Computed values

We ran r²SCAN+rVV10 on monoclinic InPd2Te4 (C2/m) and found that its volume is 27.4 Å³ per atom.